First-principles data

the reactant complex of the gas-phase ligand exchange Cu(P(CH3)3)(acac) + SiH3N(CH3)2 → Cu(N(CH3)2)(P(CH3)3) + SiH3OC(CH3)(CHC(CH3)(O)) (singlet; acac: acetylacetonate) was studied in ωB97X-D3(BJ), where its entropy minus the summed entropies of the isolated reactants, all at 1 bar and 298 K equals -186.9 J/(mol K) and its Hirshfeld fragment charge (first reactant) equals -0.04 e.

Within ωB97X-D3(BJ), the entrance-channel complex of gas-phase protonolysis, Zr(N(CH<sub>3</sub>)<sub>2</sub>)4 + HCOOH → Zr(N(CH<sub>3</sub>)<sub>2</sub>)3(HCOO) + HN(CH<sub>3</sub>)<sub>2</sub> (singlet state) is found to have an entropy minus the summed entropies of the isolated reactants, all at 1 bar and 298 K of -171.4 J/(mol K) and a Hirshfeld fragment charge (first reactant) of 0.14 e.

Within ωB97X-D3(BJ), the encounter complex of the gas-phase oxidative addition Rh(Me-amd)(CO)<sub>2</sub> + HI -> RhH(Me-amd)I(CO)<sub>2</sub> (singlet; Me-amd: N,N'-dimethylacetamidinate) is found to have an entropy minus the summed entropies of the isolated reactants, all at 1 bar and 298 K of -144.9 J/(mol K) and a Hirshfeld fragment charge (first reactant) of 0.14 e.

Within ωB97X-D3(BJ), the reactant complex of the gas-phase protolysis Ru(acac)2(CO)2 + HCl → Ru(acac)Cl(CO)2 + Hacac (singlet; Hacac: acetylacetone (enol), acac: acetylacetonate) is found to have an entropy minus the summed entropies of the isolated reactants, all at 1 bar and 298 K of -130.1 J/(mol K) and a Hirshfeld fragment charge (first reactant) of 0.08 e.

the post-reaction complex for the gas-phase ligand metathesis Mo(CH<sub>3</sub>)<sub>2</sub>Cl<sub>2</sub> + Al(CH<sub>3</sub>)<sub>3</sub> → Mo(CH<sub>3</sub>)<sub>3</sub>Cl + Al(CH<sub>3</sub>)<sub>2</sub>Cl (triplet state) was studied in ωB97X-D3(BJ), where its entropy minus the summed entropies of the isolated reactants, all at 1 bar and 298 K equals -174.3 J/(mol K), its length of the additional Cl-Al bond between the two reactants equals 2.35 Å, its Mayer bond order for the additional inter-reactant Cl-Al bond equals 0.50, its Hirshfeld fragment charge (first reactant) equals 0.07 e and its integrated spin density on the atoms of reactant 1 equals 1.94.

Within ωB97X-D3(BJ), the reactant complex (RC) for the ligand-exchange reaction TaH<sub>3</sub>F<sub>2</sub> + BH<sub>3</sub> → TaH<sub>4</sub>F + BH<sub>2</sub>F in the gas phase (singlet state) is found to have an entropy minus the summed entropies of the isolated reactants, all at 1 bar and 298 K of -158.6 J/(mol K), a length of the additional Ta-B bond between the two reactants of 2.23 Å, a Mayer bond order for the additional inter-reactant Ta-B bond of 0.62, a length of the additional Ta-H bond between the two reactants of 2.03 Å, a Mayer bond order for the additional inter-reactant Ta-H bond of 0.32 and a length of the additional H-B bond between the two reactants of 1.26 Å.

the product complex of the gas-phase ligand exchange TaH2Cl3 + AlH3 → TaH3Cl2 + AlH2Cl (singlet) was studied in ωB97X-D3(BJ), where its entropy minus the summed entropies of the isolated reactants, all at 1 bar and 298 K equals -145.3 J/(mol K), its length of the additional Ta-Al bond between the two reactants equals 2.77 Å, its Mayer bond order for the additional inter-reactant Ta-Al bond equals 0.47, its length of the additional Ta-H bond between the two reactants equals 1.89 Å, its Mayer bond order for the additional inter-reactant Ta-H bond equals 0.50 and its Hirshfeld fragment charge (first reactant) equals -0.07 e.

Within ωB97X-D3(BJ), the reactant complex of the gas-phase protolysis MoHCp2I + HI → MoCp2I2 + H2 (singlet state) is found to have an entropy minus the summed entropies of the isolated reactants, all at 1 bar and 298 K of -137.9 J/(mol K) and a Hirshfeld fragment charge (first reactant) of 0.04 e.

the reactant complex (RC) for ReCl<sub>5</sub> + CH<sub>3</sub>CH(CH<sub>3</sub>)OH → Re(CH<sub>3</sub>CH(CH<sub>3</sub>)O)Cl<sub>4</sub> + HCl (protolysis, gas phase) (triplet state) was studied in ωB97X-D3(BJ) (ωB97X-V for some structures), where its entropy minus the summed entropies of the isolated reactants, all at 1 bar and 298 K equals -165.3 J/(mol K).

Within ωB97X-D3(BJ), the post-reaction complex for the gas-phase ligand metathesis WHCl<sub>5</sub> + AlH<sub>3</sub> → WH<sub>2</sub>Cl<sub>4</sub> + AlH<sub>2</sub>Cl (singlet state) is found to have an entropy minus the summed entropies of the isolated reactants, all at 1 bar and 298 K of -155.4 J/(mol K), a length of the additional Cl-Al bond between the two reactants of 2.29 Å, a Mayer bond order for the additional inter-reactant Cl-Al bond of 0.63, a r(H–H) for the extra bond between the two reactant fragments of 1.37 Å, a MBO(H–H) for the extra bond between the two reactants of 0.12 and a Hirshfeld fragment charge (first reactant) of -0.01 e.

the post-reaction complex of the abstraction RuH<sub>2</sub>(PF<sub>3</sub>)<sub>4</sub> + NH<sub>2</sub> → RuH(PF<sub>3</sub>)<sub>4</sub> + NH<sub>3</sub> in the gas phase (spin multiplicity 2) was studied in ωB97X-D3(BJ), where its entropy minus the summed entropies of the isolated reactants, all at 1 bar and 298 K equals -111.7 J/(mol K), its Hirshfeld fragment charge (first reactant) equals 0.02 e and its integrated spin density on the atoms of reactant 1 equals 0.88.

Within ωB97X-D3(BJ), the post-reaction complex for the gas-phase ligand metathesis VOCl<sub>3</sub> + Al(C<sub>2</sub>H<sub>5</sub>)<sub>3</sub> → VO(C<sub>2</sub>H<sub>5</sub>)Cl<sub>2</sub> + Al(C<sub>2</sub>H<sub>5</sub>)<sub>2</sub>Cl (singlet state) is found to have an entropy minus the summed entropies of the isolated reactants, all at 1 bar and 298 K of -172.2 J/(mol K), a length of the additional O-Al bond between the two reactants of 1.99 Å, a Mayer bond order for the additional inter-reactant O-Al bond of 0.41 and a Hirshfeld fragment charge (first reactant) of -0.15 e.